Simulation summary

- an adatom of Al on free-standing monolayer GeSe (puckered): r2SCAN+rVV10 (remark: the same atoms are lower as another defect; not checked against measurements) zero-charge defect formation energy, bulk fcc aluminum reservoir 1.73 eV
- Fe on Zr's site in free-standing monolayer 1T-ZrS2: HSE06 (remark: a hybrid suits the metal reservoir poorly; a lower bound, as the guest's own compounds aren't counted; not checked against measurements) formation energy in charge state 0, Zr-rich conditions, with Fe in equilibrium with bcc Fe 5.20 eV, formation energy in charge state 0, S-rich conditions, with Fe in equilibrium with bcc Fe -0.09 eV
- substrate-free 1L-GaSe with one adsorbed In atom: rev-vdW-DF2 (remark: a carrier spreads over the cell; not checked against measurements) charge-neutral formation energy relative to the elemental solid of In 1.30 eV
- substitutional defect In_S in an unsupported 1T-SnS2 sheet one monolayer thick: rev-vdW-DF2 (remark: the same atoms are lower as another defect; a lower bound, as the guest's own compounds aren't counted; not checked against measurements) E^f[D^0] at the Sn-rich limit, with solid In as the In reservoir 1.00 eV, E^f[D^0] at the S-rich limit, with solid In as the In reservoir 1.55 eV